DFT results

- Mo₃PtTe₈ (Pmm2, no. 25): SCAN (remark: doubtful: it includes the strain energy of another functional's geometry) formation enthalpy -0.16 eV/atom
- AuBe5-type Ni₅Zr (F4̄3m, no. 216), biaxial ε∥ = -0.8%, (111) plane: PET-OMat-S (machine-learned potential) volume 12.3 Å³/atom
- PbSiO3 (Pm-3m), +1.6% biaxial strain in the (111) plane: WC average electron effective mass 0.27 m0
- W₂TeO₉ (P4/mmm, no. 123): MS2 calculated direct gap Eg,dir 1.702 eV